Simulation summary

At the SevenNet-0 (machine-learned potential) level, Rh3Co3Ru2 (P2/m) shows a Voigt–Reuss–Hill shear modulus of 51.40 GPa, a Young's modulus (Voigt–Reuss–Hill average) of 144.1 GPa, a highest Gamma-point phonon wavenumber of the calculated cell of 242.7 1/cm, a mixing enthalpy with respect to P2/m Rh₃Co₅ and P2/m Rh₃Ru₅ of 44.99 meV/atom, a ν (Hill average) of 0.402 and a polycrystalline longitudinal elastic wave velocity vl of 5.313 km/s. According to r2SCAN+rVV10, W₂O₃I₂Br₂ (#1) has a volumetric mass density of 6.253 g/cm³, a mean NN distance of 2.214 angstrom, a cell parameter a of 7.425 angstrom, a lattice parameter b of 8.385 angstrom, a c of 9.089 angstrom and a ⟨dNN⟩ for I of 2.758 angstrom. At the MS1 level, the (112̄0) surface plane of BaSr₂Cu (#166) (d_slab = 6.5 Å) (remark: doubtful: it includes the strain energy of another functional's geometry) shows a surface energy per unit area of 0.44 J m-2. According to PBEsol, ScTiPd₃Au₄ (#8) has a D(E) averaged from about 0.4 eV below to about 0.4 eV above EF of 0.494 states/eV per atom and a mixing enthalpy with respect to C2/m Sc₂Pd₃Au₄ and C2/m Ti₂Pd₃Au₄ of 1.971 meV/atom. According to BLYP, P substituting for B in Sc2TiRh5B2 (P4/mbm) (1 in 8) has a D(E) averaged from about 0.4 eV below to about 0.4 eV above EF of 0.358 states/eV per atom. According to HSE06, a neutral vacancy on the carbon sublattice in RbTlC₂O₆ (#148) (30-site supercell, all Δμ = 0 relative to the elemental phases) has a defect formation enthalpy ΔHf of 6.31 eV. At the mBEEF level, a fluorine-for-oxygen substitution (next to 1 Nb) in NbMoO₅ (#129) (1/20 substitution) shows a D(E) averaged from about 0.4 eV below to about 0.4 eV above EF of 0.359 states/eV per atom. At the PBEsol level, the (111) surface of Y3Al (Pm-3m) (10.9 Å film) shows a D(E) averaged from about 0.2 eV below to about 0.2 eV above EF of 1.420 states/eV per atom. According to HSEsol, the (112̄0) surface plane of TiIrGe (#187) (d_slab = 6.4 Å) has a workfunction of 4.51 eV. At the PBEsol+SOC level, RuO₂ (#136) shows a D(E) averaged from about 0.4 eV below to about 0.4 eV above EF of 0.678 states/eV per atom. According to r2SCAN, a scandium-for-niobium substitution (next to 3 In, 12 Mn and 1 Nb) in Nb₃Mn₇FeIn (#156) (1/9 substitution) has a D(E) averaged from about 0.4 eV below to about 0.4 eV above EF of 1.157 states/eV per atom. According to PBE0, Br substituting for Cl in VH4O2Cl2 (C2/m) (1 in 10) (remark: not the ground state) has a calculated maximum gap around the Fermi energy of 4.555 eV, a calculated occupied-unoccupied gap of 4.555 eV, a net spin magnetisation per cell of 15 Bohr magnetons and a largest on-site spin moment of 2.427 Bohr magnetons. At the PET-MAD-S 1.6 (machine-learned potential) level, the (112̄0) surface plane of Zr₂S (#164) (d_slab = 10.6 Å) shows a surface energy per unit area of 1.80 J m-2. At the WC level, a nickel-for-copper substitution in Mg₂Cu₃Ge (#194) (1/18 substitution) shows a D(E) averaged from about 0.4 eV below to about 0.4 eV above EF of 0.225 states/eV per atom. At the PBEsol level, Y3RhO7 (C2221) shows an E_f of -2.77 eV per atom. At the PBEsol level, the (010) surface of Cu2GeSeTe2 (Imm2) (12.3 Å film) shows a workfunction of 4.76 eV.